Simulation summary

a-SiCN:H with 21 at.% H (modeled as Si46N32C26H28), reaction Si-N + NH3 → Si-NH2 + H-N of one molecule with one Si-N bond, for the bond with the lowest-lying transition state identified
functional: PBE0-D3(BJ) on r²SCAN+rVV10 geometries
remark: barely checked against measurements; the glass is a bond-switching model; this glass's gap and easiest reactions may be those of defects; probably about 0.2 eV too low, to judge by coupled cluster on molecules; the molecule may have easier ways to react
E_act with respect to the molecule's most favorable state next to the bond: 0.27 eV